r2SCAN with semicore states run on amorphous mixed oxide of indium, gallium and zinc in the atomic proportions 2:2:1, In atom (bonded to 6 O at 2.07 to 2.61 Å), quenched, defect-free, sample ID 8 (remark: such values missed their lab check, which had only other elements; a learned potential made the glass) finished: C_Q (e²qQ/h) of ¹¹⁵In = -149 MHz
r2SCAN+rVV10 run on HCl at the α-quartz SiO2(0001) surface, F density 9.7 per nm², coverage 0.70 × 10¹⁴ cm⁻², molecular state finished: net Bader charge of the adsorbate = 0.02 e, adsorbate-induced shift of the vacuum level = 0.06 eV
ωB97M-V/SMD//B3LYP-D4 with 12 explicit outer waters run on equilibrium [TiF3(H2O)3](aq) + F⁻(aq) ⇌ [TiF4(H2O)2]⁻(aq) + H2O (remark: this method missed its lab check; the method's mean absolute error on like measurements is 1.8 log units) finished: log10 of the stability constant at 25 °C = 3.3, standard molar Gibbs energy of reaction at 25 °C = -18.8 kJ/mol
r2SCAN+rVV10 run on pristine TiN(100), TiCl4 adsorbed on a full inhibitor layer of butanethiol (bound by BuSH → C4H9S* + ½ H2; 5.6 per nm²), simulation cell cross-section 1.78 nm² (remark: the reference layer relaxed to a lower form) finished: d(Ti_mol···H_inh), shortest = 3.16 Å, z(Ti, precursor) − z(top heavy atom, undisturbed layer) = 3.5 Å, net Bader charge on the adsorbed molecule = -0.19 e
DD-r2SCAN run on 4H-SiC, vacancy-mediated boron diffusion on the silicon sublattice, path: the lowest for long-range travel within one plane, charge 0 (remark: a rival form or path lies close; not checked against measurements) finished: migration volume ΔV_m = ∂E_m/∂P = 14.4 Å^3
ωB97M-V without VV10//ωB97X-D3(BJ) run on gaseous TiHF, name: fluorohydridotitanium (remark: not checked against measurements) finished: α_iso (static, electronic) = 8.53 Å^3
HSE06 on r2SCAN geometries run on non-crystalline In-Ga oxide of metal composition In:Ga = 1:1, In atom (bonded to 4 O and 1 H; to 5 O without the defect; 1.92 Å from the defect) at interstitial H (charge -1; as H on metal; nearest metals Ga at 1.5 Å, In at 1.9 Å, In at 3.1 Å, Ga at 3.2 Å and Ga at 3.2 Å) (remark: such values missed their lab check, which had only other elements; a learned potential made the glass; usually not the lowest form at this charge) finished: C_Q (e²qQ/h) of ¹¹⁵In = -214 MHz
RPBE//rev-vdW-DF2 run on orthorhombic Co1 P1 (space group Pnma) (remark: not checked against measurements) finished: ΔH_f(298 K) from Co(s) and P(s, black), harmonic approximation = -0.543 eV/atom
scalar-relativistic r2SCAN run on free pair of neutral lithium and platinum atoms, lowest-lying state found, taken as positive with the positive pole at Pt finished: electric dipole moment μ(r = 0.4 Å) = -0.90 D, electric dipole moment μ(r = 0.45 Å) = -0.82 D, electric dipole moment μ(r = 0.5 Å) = -0.75 D, electric dipole moment μ(r = 0.6 Å) = -0.75 D, electric dipole moment μ(r = 0.7 Å) = -0.99 D, electric dipole moment μ(r = 0.8 Å) = -1.50 D
r2SCAN+rVV10 + SOC run on vacancy of S beside a vacancy of S across the layer in free-standing monolayer 2H-MoS2 (remark: such values missed their lab check) finished: trap level E_t − E_v (0/+1) = -0.35 eV, trap depth E_c − E_t (0/+1) = 2.08 eV, charge-state transition energy E(+1/0) on the absolute vacuum scale = -6.48 eV, trap level E_t − E_v (-1/0) = 1.48 eV, trap depth E_c − E_t (-1/0) = 0.25 eV, charge-state transition energy E(0/-1) on the absolute vacuum scale = -4.65 eV
DD-PBE0 on HSE06 geometries run on Si, defect pair of aluminum at a substitutional site and interstitial iron, charge 0, spin 3/2, about Cs symmetry, nucleus: Al with 4 Si at 2.38 to 2.49 Å and 1 Fe at 2.46 Å, part of the defect, 2.46 Å from the atom with the most spin (remark: the isotropic part lacks core polarization) finished: isotropic hyperfine parameter a for ²⁷Al = -4.87 MHz, ²⁷Al anisotropic hyperfine constant b (A∥ = a + 2b) = -1.20 MHz
CCSD(T)//ωB97X-D3(BJ) run on Cl⁺ fragment ion production via e⁻ + BCl2(O2CH) → BCl(O2CH) + Cl⁺ + 2e⁻ in the gas phase (remark: not checked against measurements) finished: reaction threshold energy from thermochemistry at 0 K = 17.27 eV
r2SCAN+rVV10//rev-vdW-DF2 run on Al(CH3)ClF(ads) → Al(CH3)F(ads) + Cl(ads) on IrAl(110) with mixed Al/Ir termination (remark: the same calculation in rev-vdW-DF2 missed its lab check) finished: forward barrier E_a,fwd, referenced to the adsorbed reactant = 0.30 eV, energy of the activated complex relative to the reactant in the gas phase = -2.05 eV
r2SCAN ΔSCF on r2SCAN+rVV10 geometries run on Ru(0001), with a quarter layer of O in hcp hollows (2×2), C atom (bonded to H and 2 O) of intact adsorbed HCOOH, coverage 0.99 per nm² (remark: not checked against measurements) finished: C 1s core-level shift relative to C bonded to H and 2 O in gas-phase HCOOH, with the work function of the adsorbate-free surface added = -3.02 eV, initial-state part of the C 1s shift (relative to C bonded to H and 2 O in gaseous HCOOH, after adding the adsorbate-free surface's work function) = 1.31 eV, final-state (screening) part of the C 1s shift (relative to C bonded to H and 2 O in gaseous HCOOH, after adding the adsorbate-free surface's work function) = -4.33 eV
HSE06 on r2SCAN geometries (VASP) run on cubic Ge (space group Fd-3m), hafnium replacing germanium at the intrinsic stacking fault on the (111) plane, in the q = 0 charge state (remark: not checked against measurements) finished: ΔE_seg (site adjacent to the fault plane, nearest position, negative = segregation favored) = -0.193 eV
HSE06 hybrid DFT run on cubic Y2O3 (space group Ia-3), vacancy of O, net spin 1 μB at charge +1 and 0 μB at charge 0 (remark: such values missed their lab check) finished: relaxation energy in charge state +1, from the equilibrium geometry of charge state 0 = 0.79 eV, Huang–Rhys factor in charge state +1, starting from the geometry of charge state 0 = 17, effective phonon energy ħΩ in charge state +1, along the +1/0 configuration coordinate = 37 meV, relaxation energy in charge state 0, from the equilibrium geometry of charge state +1 = 0.76 eV, Huang–Rhys factor in charge state 0, starting from the geometry of charge state +1 = 17, effective phonon energy ħΩ in charge state 0, along the +1/0 configuration coordinate = 36 meV
transition-state theory on HSE06-D3(BJ)//r2SCAN+rVV10 run on amorphous TiO2 with 4.1 OH per nm², tetrakis(tert-butoxo)hafnium adsorbed, 1.46 nm² cell (remark: not checked against measurements; crowded by its periodic images; one patch of a glass that a learned potential made) finished: Arrhenius parameter E_a of molecular desorption at 250 °C = 2.55 eV, base-10 logarithm of the rate constant for desorption of the intact molecule in s⁻¹ at 150 °C = -8.4, base-10 logarithm of the rate constant for desorption of the intact molecule in s⁻¹ at 250 °C = -2.6, base-10 logarithm of the rate constant for desorption of the intact molecule in s⁻¹ at 350 °C = 1.3, base-10 logarithm of the rate constant for desorption of the intact molecule in s⁻¹ at 450 °C = 4.1
optB88-vdW//rev-vdW-DF2 run on the reaction CH2CHC(C)O* + O* → CHCHC(C)O* + OH* on Mo(321) (remark: not checked against measurements) finished: ΔE of reaction with adsorbates at infinite separation = 0.31 eV
HSE06 ΔSCF on r2SCAN geometries run on non-crystalline In-Ga oxide of metal composition In:Ga = 3:1, Ga atom (with a share of the trapped electrons; neighbours O at 1.88, 1.90 and 1.93 Å; nearest metal In at 2.69 Å; 1.7 Å from the defect) at an O vacancy holding one H (charge -1; as H on metal; the missing O was bonded to 1 In and 2 Ga; nearest metals Ga at 1.7 Å, Ga at 1.9 Å, In at 2.0 Å, In at 3.2 Å and Ga at 3.2 Å) (remark: not checked against measurements; a learned potential made the glass; it may ionize in a larger cell; metals trap two of the electrons, and in HSE06 such forms are almost never as stable as charge +1; without the cell's charged background, about 0.2 eV higher per unit of positive charge) finished: Ga 2p XPS binding energy shift vs. the mean over Ga atoms in the defect-free film = -0.81 eV
harmonic transition-state theory on optB88-vdW//rev-vdW-DF2 run on elementary step (CH3)2NNH2* + * → N(CH3)2* + NH2* on Rh(111) (remark: the same calculation in rev-vdW-DF2 missed its lab check on barriers) finished: decadic logarithm of the forward rate coefficient in s⁻¹ at 200 °C = 10.8, decadic logarithm of the forward rate coefficient in s⁻¹ at 300 °C = 11.3, decadic logarithm of the forward rate coefficient in s⁻¹ at 400 °C = 11.6, log10 of the reverse reaction rate per site in s⁻¹ at unit coverages and 300 °C = 1.2, log10 γ at 300 °C, γ = reaction probability per gas-surface collision = 0.0
HSE06 on r2SCAN geometries run on low-density a-InGaZnO4 (ρ = 5.53 g/cm³), O atom (bonded to 4 In; 2.91 Å from the defect) at an O vacancy (charge +2; the missing O was bonded to 2 In and 2 Zn; nearest metals In at 2.0 Å, Zn at 2.5 Å, In at 2.6 Å, Zn at 3.1 Å and Zn at 3.3 Å) (remark: such values missed their lab check; a learned potential made the glass; includes a lasting rearrangement of the glass) finished: ¹⁷O quadrupole coupling constant (C_Q) = 2.87 MHz
r2SCAN on r2SCAN+rVV10 geometries run on clean (111) surface of copper, C atom (bonded to 3 H and N; one of 2 alike) of intact adsorbed HNMe2, θ = 1.14 nm⁻² finished: ground-state partial charge on C from Bader analysis = 0.32 e, Q_Bader of C (final state, incl. core-hole charge) = -0.80 e, adsorbate Bader electron gain in the core-hole state (overstates charge transfer) = 0.36
RPBE//rev-vdW-DF2 run on Al(CH3)3Cl_ads → Al(CH3)3_ads + Cl_ads on aluminum-terminated RuAl(100) (remark: this method puts whole depositions too far uphill; an adsorbate has partly split) finished: ΔE of reaction with adsorbates at infinite separation = -0.31 eV
r2SCAN ΔSCF run on hafnon (HfSiO4), defect pair of nitrogen incorporated on the oxygen sublattice and an oxygen monovacancy, charge -1, atom: O with 1 Si at 1.64 Å and 2 Hf at 2.08 to 2.29 Å, 2.5 Å from the defect (remark: such values missed their lab check) finished: change in oxygen 1s binding energy from its perfect-crystal value = -0.68 eV, initial-state O 1s binding-energy shift with respect to the pristine crystal = -0.53 eV, final-state relaxation contribution to the O 1s BE shift from the perfect-lattice value = -0.15 eV